Within PBEsol, a neutral O interstitial in RbZn4P3 (space group R-3m) (32-atom cell, from the pure elements) is found to have a defect formation enthalpy ΔHf of -2.0 eV.